Simulation summary

Neutral Pt_Pd in L12 Pd3Pt [Pm-3m, cubic] (32-atom cell) was studied in DFT-PBEsol, where its electronic density of states near the Fermi level (within about 0.4 eV) equals 1.554 states/eV per atom.